First-principles data

At the RPBE level, an isolated Cu adatom at a close-packed step edge of Ag(100) (remark: the same calculation in r2SCAN+rVV10 missed its lab check on metal adatoms) shows an adsorption energy at the step's foot, from the free atom (negative if bound) of -2.348 eV. At the r2SCAN+rVV10 level, an isolated Rh adatom at an Co-alloyed B-type step edge on Rh(111) (Co in alternate edge sites) (remark: this method missed its lab check on metal adatoms; the added element's arrangement is assumed) shows an adsorption energy at the step's foot, from the free atom (negative if bound) of -5.161 eV. According to DFT (PBEsol), an isolated Al adatom at the A-type step (square microfacet) of Ru(0001) (remark: the same calculation in r2SCAN+rVV10 missed its lab check on metal adatoms) has an adsorption energy at the step's foot, from the free atom (negative if bound) of -5.625 eV. At the DFT (PBEsol) level, an isolated Ta adatom at a close-packed step edge of W(110) (remark: the same calculation in r2SCAN+rVV10 missed its lab check on metal adatoms) shows an adsorption energy at the step's foot, from the free atom (negative if bound) of -8.910 eV. At the DFT (PBEsol) level, an isolated Al adatom at the A-type step (square microfacet) of Pt(111) (remark: the same calculation in r2SCAN+rVV10 missed its lab check on metal adatoms) shows an adsorption energy at the step's foot, from the free atom (negative if bound) of -6.332 eV. According to DFT (PBEsol), an isolated Ti adatom at a close-packed step edge of Cu(100) (remark: the same calculation in r2SCAN+rVV10 missed its lab check on metal adatoms) has an adsorption energy at the step's foot, from the free atom (negative if bound) of -4.842 eV. At the DFT (PBEsol) level, an isolated Rh adatom at the A-type step (square microfacet) of Ir(111) (remark: the same calculation in r2SCAN+rVV10 missed its lab check on metal adatoms) shows an adsorption energy at the step's foot, from the free atom (negative if bound) of -6.755 eV. At the DFT (PBEsol) level, a single Mo adatom at a close-packed step of Mo(110) (remark: the same calculation in r2SCAN+rVV10 missed its lab check on metal adatoms) shows an adsorption energy at the step's foot, from the free atom (negative if bound) of -6.529 eV. At the r2SCAN+rVV10 level, an isolated Cu adatom at the A-type step (square microfacet) of Co(0001) (remark: this method missed its lab check on metal adatoms) shows an adsorption energy at the step's foot, from the free atom (negative if bound) of -3.926 eV. At the r2SCAN+rVV10 level, a single Cu atom adsorbed at the B step edge (triangular microfacet) of Al(111) (remark: this method missed its lab check on metal adatoms) shows an adsorption energy at the step's foot, from the free atom (negative if bound) of -3.985 eV. According to RPBE, an isolated Cu adatom at a close-packed step edge of Ta(110) (remark: the same calculation in r2SCAN+rVV10 missed its lab check on metal adatoms) has an adsorption energy at the step's foot, from the free atom (negative if bound) of -3.505 eV. According to RPBE, a single Co adatom at an A step (with a square microfacet) of Ni(111) (remark: the same calculation in r2SCAN+rVV10 missed its lab check on metal adatoms) has an adsorption energy at the step's foot, from the free atom (negative if bound) of -3.906 eV.